crystal	space group	case	functional	valence band maximum below the vacuum level [eV]
orthorhombic ordered Ge0.25Si0.75	Pmmn	(001)-oriented surface, 21.9 Å film, hydrogen-capped	HSE12	5.15